At the PBEsol + Landauer transport level, Sc segregated to the Σ11 (113)[11̄0] symmetric tilt GB in face-centred cubic Rh (replacing Rh, 2.78 solute atoms per nm²) (remark: the same calculation in r2SCAN missed its lab check on pure metals' clean boundaries; may not be converged) shows a specific resistance added to the clean boundary's of 0.173 fΩ m², a specific resistance of 0.375 fΩ m², a mean electron reflection probability of 46.8 % and a Landauer conductance per area of 1.248 ×10¹⁵ S/m².

At the r2SCAN meta-GGA level, an O atom (bonded to 1 In and 2 Ga; 2.56 Å from the defect) at an O vacancy (charge +2; the missing O was bonded to 1 In and 2 Ga; nearest metals Ga at 1.8 Å, Ga at 2.2 Å, In at 2.7 Å, Ga at 3.5 Å and Ga at 3.5 Å) in amorphous In-Ga-O with In:Ga = 1:2 (remark: such values missed their lab check; a learned potential made the glass; includes a lasting rearrangement of the glass) shows a quadrupole coupling C_Q of ¹⁷O of 6.13 MHz and a field-gradient asymmetry η of 0.15.

According to ωB97X-D3(BJ), gaseous ReO2F (name: fluorodioxorhenium) has a zero-point energy of 0.223 eV.

According to r2SCAN ΔSCF on r2SCAN+rVV10 geometries, an F atom (in F4P; bonded to P; F-P 1.55 Å; one of 2 alike) of reacted PF5 (split into F4HOP (with OH from the slab, with no bond to the surface) and F (on Si)) on α-cristobalite SiO₂ (101) with silanol number αOH = 4.9 nm⁻² (single silanols) (at a coverage of 0.61/nm²) (remark: its lab check passed, but had no case like this; other products may be lower) has a core-level F 1s binding energy (from the vacuum level of the adsorbate-free surface, calibrated to one measured line) of 693.67 eV.

According to r2SCAN meta-GGA, N at the bcc Mo Σ19 (116)[11̄0] symmetric tilt boundary (A = 0.61 nm² per solute) (remark: only its sign was checked against measurements) has a Rice-Wang change in the work of separation per solute atom (negative if embrittling) (solute at its most stable site on either fracture surface) of -0.99 eV and a change in the work of separation per area (solute at its most stable site on either fracture surface) of -0.26 J/m².

According to scalar-relativistic MP2, the P + Ag system (two neutral atoms in free space) (lowest unrestricted SCF solution located) (remark: unlike r2SCAN's) has a net number of unpaired spins (0.8 Å apart) of 0.00.

At the HISS level, a substitutional Al impurity at the In site (Al_In) in c-In₂O₃ (6-fold O-coordinated In site, mean distance 2.19 Å, total magnetic moment 1 μB for q = +1 and 0 μB for q = 0, metastable configuration for q = 0) (remark: the host also self-traps holes; such values missed their lab check) shows a vertical photoionization energy (hole release from charge +1) of 2.64 eV.

According to r2SCAN meta-GGA, an O atom (bonded to 4 Zn; 3.08 Å from the defect) at an O vacancy (charge +2; the missing O was bonded to 4 Zn; nearest metals Zn at 1.7 Å, Zn at 2.1 Å, Zn at 2.9 Å, Zn at 2.9 Å and Zn at 3.0 Å) in amorphous In-Zn-O with In:Zn = 1:5 (remark: not checked against measurements; a learned potential made the glass; without the cell's charged background, about 0.2 eV higher per unit of positive charge; with the core hole its sign may differ) has an initial-state O 1s binding-energy shift (relative to its element's mean in the defect-free film) of -0.27 eV and an initial-state O 1s binding-energy shift (relative to the same atom without the defect) of 0.04 eV.

According to r2SCAN+rVV10, the etch step (*Si)3Si(NH2) + HCl(g) → (*Si)2SiCl(NH2) + *SiH (HCl breaking the Si-Si back bond) on (111)-oriented silicon in which every top surface atom carries one H atom (simulation cell of 1.15 nm²) has a Si-Cl distance at the transition state (a bond that the reaction forms) of 3.03 Å, a Si-H distance at the transition state (a bond that the reaction forms) of 1.71 Å, a Cl-H distance at the transition state (a bond that the reaction breaks) of 1.93 Å, a Si-Si distance at the transition state (a bond that the reaction breaks) of 2.73 Å and a lower bound on the transition state's imaginary frequency of 483 cm-1.

At the r2SCAN+rVV10 with HSE06 band edges level, a Mo interstitial (Moᵢ) in In₄AsP₃ (P4̄3m, cubic) (chemically ordered alloy, elemental reservoirs (Δμi = 0 for all species)) (remark: a lower state may be missing; not checked against measurements) shows a formation energy with Fermi level in mid gap of 3.52 eV and a most stable charge with Fermi level in mid gap of 2 e.

At the r2SCAN+rVV10 level, single Nb atom on freestanding 1H-WSe₂ monolayer with an Se divacancy formed by removing the top and bottom Se atoms of one column (at the energy maximum along the penetration reaction coordinate) shows a distance from the sheet's mid-plane of 0.00 Å, a Bader charge of Nb of 0.77 e, a Hirshfeld moment of Nb of 0.62 μB, a net spin moment of 1 μB, a shortest Nb-W distance of 2.40 Å and a shortest Nb-Se distance of 2.79 Å.

According to HSE06 on r2SCAN geometries, an H atom (neighbours Zn at 1.70 Å (which has 3 O), Zn at 1.75 Å (3 O); nearest O at 2.55 and 2.65 Å) at interstitial H (charge -1; as H on metal; nearest metals Zn at 1.7 Å, Zn at 1.7 Å, Zn at 2.9 Å, Ga at 3.0 Å and Zn at 3.3 Å) in amorphous In-Ga-Zn oxide (In:Ga:Zn = 1:3:6) (remark: such values missed their lab check, which had only other elements; a learned potential made the glass; usually not the lowest form at this charge; includes a lasting rearrangement of the glass) has a quadrupole coupling C_Q of ²H of 0.064 MHz and a field-gradient asymmetry η of 0.20.